First-principles data

Sr2Zn4InAl3 in C222, Ga substituting for Zn (site 2 of 3), 1 in 12 by r2SCAN => substitutional energy -0.39 eV
intermetallic Rh$_7$Pt$_5$ in C2/m, gold incorporated on the rhodium sublattice (next to 5 Pt and 7 Rh), site fraction 1/21 by LDA (remark: doubtful: it includes the strain energy of another functional's geometry) => substitutional energy 0.70 eV
wolframite indium niobate, gadolinium incorporated on the niobium sublattice, site fraction 1/4 by SevenNet-0 (machine-learned potential) => substitutional energy 2.73 eV
VIr3 in Pm-3m, Pt substituting for Ir, 1 in 24 by r2SCAN+rVV10 => substitutional energy 0.12 eV
stannite-type Cu$_2$CdGeTe$_4$, magnesium incorporated on the cadmium sublattice, site fraction 1/4 by PBEsol => substitutional energy -0.77 eV
intermetallic Mg$_2$Au$_9$Ag in P4/mmm, lead incorporated on the magnesium sublattice, site fraction 1/4 by rev-vdW-DF2 (remark: doubtful: it includes the strain energy of another functional's geometry) => substitutional energy 2.26 eV
Ca2LaCu4Si4 in C2/m, Mn substituting for Cu (3-fold site), 1 in 12 by WC (remark: doubtful: it includes the strain energy of another functional's geometry) => substitutional energy 1.04 eV
Ga3AlBAs5 in Cm, Fe substituting for Ga (site 2 of 3), 1 in 15 by r2SCAN => substitutional energy 1.62 eV